Calculated properties

crystal  space group  case  method  remark  result
HfTi3O8  Cm  -  DFT-PBEsol  -  minimum first-shell distance around O 1.741 Å; longest O–X distance (X = first-shell neighbor) 2.298 Å
fergusonite NbO4Y  -  -  DFT-PBEsol  -  minimum first-shell distance around O 1.855 Å; longest O–X distance (X = first-shell neighbor) 1.928 Å
TaVO5 (tantalum vanadium oxide)  P2/m, monoclinic  -  DFT-r2SCAN  -  minimum first-shell distance around O 1.720 Å; longest O–X distance (X = first-shell neighbor) 2.106 Å
monoclinic InGaO3  C2/m  -  DFT-PBEsol  -  minimum first-shell distance around O 1.830 Å; longest O–X distance (X = first-shell neighbor) 1.874 Å
CuAuO2 (copper gold oxide)  R-3m, rhombohedral  under an applied pressure of 8 GPa  DFT-PBE  doubtful  minimum first-shell distance around O 2.000 Å; longest O–X distance (X = first-shell neighbor) 2.008 Å
O4SiTi  P2, monoclinic  -  DFT-r2SCAN  -  minimum first-shell distance around O 1.616 Å; longest O–X distance (X = first-shell neighbor) 1.818 Å
MgSc2GeO6  P21/c  -  DFT-r2SCAN  -  minimum first-shell distance around O 1.860 Å; longest O–X distance (X = first-shell neighbor) 2.310 Å
TaNbO5  P2/m  -  DFT-PBEsol  -  minimum first-shell distance around O 1.868 Å; longest O–X distance (X = first-shell neighbor) 2.144 Å
Li2IrO3 (lithium iridium oxide)  C2/m, monoclinic  -  DFT-PBEsol  -  minimum first-shell distance around O 1.790 Å; longest O–X distance (X = first-shell neighbor) 2.319 Å
monoclinic WO3  P21/c  -  DFT-PBEsol  -  minimum first-shell distance around O 1.789 Å; longest O–X distance (X = first-shell neighbor) 2.024 Å
Nb3WO8 (niobium tungsten oxide)  P2/m, monoclinic  -  DFT-PBE  -  minimum first-shell distance around O 1.976 Å; longest O–X distance (X = first-shell neighbor) 2.094 Å
LiPd2FeO4 (lithium palladium iron oxide)  C2/m, monoclinic  -  DFT-PBE  -  minimum first-shell distance around O 1.849 Å; longest O–X distance (X = first-shell neighbor) 2.018 Å
Sr2ZrRuO6 (strontium zirconium ruthenium oxide)  C2/m, monoclinic  -  DFT-PBE  -  minimum first-shell distance around O 2.000 Å; longest O–X distance (X = first-shell neighbor) 2.087 Å
AsO6SbTl6  Cm, monoclinic  -  DFT-PBE  -  minimum first-shell distance around O 1.814 Å; longest O–X distance (X = first-shell neighbor) 1.992 Å
AlNbO4 (aluminum niobium oxide)  P21/c, monoclinic  -  DFT-PBEsol  -  minimum first-shell distance around O 1.874 Å; longest O–X distance (X = first-shell neighbor) 2.029 Å
VO2(B)  C2/m  -  DFT-PBEsol  -  minimum first-shell distance around O 1.701 Å; longest O–X distance (X = first-shell neighbor) 2.235 Å
LuGa2AlO6 (lutetium gallium aluminum oxide)  Cm, monoclinic  -  DFT-PBE  -  minimum first-shell distance around O 1.766 Å; longest O–X distance (X = first-shell neighbor) 2.238 Å
Sn6MgZnO8 (tin magnesium zinc oxide)  -  2D form, +4% equibiaxial in-plane strain  DFT-PBEsol  doubtful  minimum first-shell distance around O 2.020 Å; longest O–X distance (X = first-shell neighbor) 2.288 Å
O10SbTa2V  Pm, monoclinic  -  DFT (LDA)  -  minimum first-shell distance around O 1.757 Å; longest O–X distance (X = first-shell neighbor) 2.165 Å
Sc2Cd3SnO8  Cm  -  DFT-r2SCAN  -  minimum first-shell distance around O 1.975 Å; longest O–X distance (X = first-shell neighbor) 2.391 Å
MgCdPb2O4 (magnesium cadmium lead oxide)  Pm, monoclinic  -  DFT-PBE  -  minimum first-shell distance around O 1.941 Å; longest O–X distance (X = first-shell neighbor) 2.355 Å
ordered W0.5Mo0.5O3  P21/m, monoclinic  under an applied pressure of 8 GPa  DFT-PBE  doubtful  minimum first-shell distance around O 1.716 Å
LiO8  C2/m  +2% biaxial strain in the (001) plane  PBE+D3(BJ)  doubtful  minimum first-shell distance around O 1.245 Å
ordered Zr0.5Ti0.5O2  P21/m, monoclinic  -  DFT-PBE  -  minimum first-shell distance around O 1.940 Å; longest O–X distance (X = first-shell neighbor) 2.152 Å
MgSnO2  Pm  -  PBE+D3(BJ)  -  minimum first-shell distance around O 1.976 Å; longest O–X distance (X = first-shell neighbor) 2.311 Å
CaCH2O3Cl  C2/m, monoclinic  -  DFT-PBEsol  -  minimum first-shell distance around O 1.001 Å; longest O–X distance (X = first-shell neighbor) 1.264 Å
tetragonal CsO2  -  under an applied pressure of 4 GPa  DFT-r2SCAN  doubtful: two programs disagree under PBEsol  minimum first-shell distance around O 1.337 Å; longest O–X distance (X = first-shell neighbor) 1.337 Å